{"compound": "BaCaSr2Zr4O12", "space_group": "Imm2", "method": "HSE06", "remark": "doubtful: it includes the strain energy of another functional's geometry", "mixing energy relative to BaSrZr2O6 and CaSrZr2O6 in the Amm2 structure [meV atom⁻¹]": 3.202}